a-Si:H with 10 at.% H (H₁₂Si₁₀₈ model), reaction Si-Si + H2O → Si-OH + H-Si of one molecule with one Si-Si bond, one typical bond, r = 2.37 Å, CN = 4 for the attacked Si and 4 for the leaving Si, all neighbors Si, leaving-atom angles to the bond 90°/96°/116° by r²SCAN+rVV10 (remark: a learned potential made the glass; some cells of the glass have a lower form) -> zero-point contribution to the precursor-state energy (referenced to the gas-phase molecule and pristine glass) 0.06 eV, ZPE(products) − ZPE(free reactant molecule) − ZPE(empty glass) 0.00 eV
BPSG oxide with atomic ratios B/Si = 3/14 and P/Si = 2/14 (simulation cell Si₂₈B₆P₄O₇₅), reaction P-O + HF → P-F + H-O of one molecule with one P-O bond, attack on P in one PO4 unit, breaking a representative 1.57 Å bond to the O that bridges 1 P and 1 Si at 134° by r²SCAN+rVV10 (remark: the glass is a bond-switching model) -> zero-point contribution to the precursor-state energy (referenced to the gas-phase molecule and pristine glass) 0.08 eV, ZPE(products) − ZPE(free reactant molecule) − ZPE(empty glass) 0.10 eV
OSG (SiCOH) with one methyl group per Si atom (modeled as Si₂₂C₂₂O₃₃H₆₆), reaction Si-CH3 + NH3 → Si-NH2 + CH4 of one molecule with one Si-CH3 bond, 1.84 Å bond selected for a low-energy activated complex, first shell of 3 O and 1 C for the attacked Si, 3 H and 1 Si for the leaving C, Si–C–neighbor angles 110°, 111°, 113° by r²SCAN+rVV10 (remark: the glass is a bond-switching model) -> zero-point contribution to the precursor-state energy (referenced to the gas-phase molecule and pristine glass) 0.07 eV, zero-point energy correction to the transition-state energy relative to the free gas and the empty glass -0.04 eV, zero-point contribution to the reaction energy (referenced to the isolated molecule and the empty glass, by-product in the gas phase) 0.00 eV
fluorosilicate glass (SiOF) with 7 atomic percent fluorine (model composition Si₃₆F₈O₆₈), reaction Si-F + HCl → Si-Cl + HF of one molecule with one Si-F bond, for one reaction site picked to give a low-energy product, where F bonded to 1 Si is displaced from Si bonded to 1 F and 3 O, breaking a 1.58 Å bond by r²SCAN+rVV10 (remark: the glass is a bond-switching model) -> zero-point contribution to the precursor-state energy (referenced to the gas-phase molecule and pristine glass) 0.03 eV, zero-point energy correction to the transition-state energy relative to the free gas and the empty glass 0.00 eV, zero-point contribution to the reaction energy (referenced to the isolated molecule and the empty glass, by-product in the gas phase) 0.03 eV
Si₃₆N₂₂C₂₈H₅₄ model of a-SiCN:H at 39 at% H, reaction Si-C + H2O → Si-OH + H-C of one molecule with one Si-C bond, site selected as typical, Si–C distance 1.9 Å, first shell of 1 N and 3 C for the attacked Si, 1 H and 3 Si for the leaving C, Si–C–neighbor angles 104°, 110°, 121° by r²SCAN+rVV10 (remark: the glass is a bond-switching model) -> zero-point contribution to the precursor-state energy (referenced to the gas-phase molecule and pristine glass) 0.09 eV, zero-point energy correction to the transition-state energy relative to the free gas and the empty glass -0.03 eV, ZPE(products) − ZPE(free reactant molecule) − ZPE(empty glass) 0.09 eV
amorphous-phase Al₂SiO₅, reaction Si-O + HF → Si-F + H-O of one molecule with one Si-O bond, one reaction site chosen for a low transition state: 1.58 Å bond, attacked Si 4-fold coordinated by O, leaving O linked to 1 Si and 1 Al at 142° from the bond by r²SCAN+rVV10 (remark: a learned potential made the glass) -> zero-point contribution to the precursor-state energy (referenced to the gas-phase molecule and pristine glass) 0.07 eV
amorphous SiO₂ containing one OH for every six silicon atoms (simulated as Si₃₆O₇₅H₆), reaction Si-O + H2 → Si-H + H-O of one molecule with one Si-O bond, for one 1.63 Å Si–O bond selected for low product energy, attacked Si coordinated by 4 O, leaving O by 2 Si, Si–O–Si angle 125° by r²SCAN+rVV10 (remark: the glass is a bond-switching model) -> zero-point contribution to the precursor-state energy (referenced to the gas-phase molecule and pristine glass) 0.14 eV, zero-point energy correction to the transition-state energy relative to the free gas and the empty glass 0.14 eV, ZPE(products) − ZPE(free reactant molecule) − ZPE(empty glass) 0.24 eV
phosphosilicate glass with one P to eight Si (modelled as Si32P4O74), reaction Si-O + NH3 → Si-NH2 + H-O of one molecule with one Si-O bond, at one 1.61 Å bond picked as typical, with the attacked Si bonded to 4 O, and the leaving O to 2 Si at an angle of 156° to the bond by r²SCAN+rVV10 (remark: the glass is a bond-switching model) -> zero-point contribution to the precursor-state energy (referenced to the gas-phase molecule and pristine glass) 0.10 eV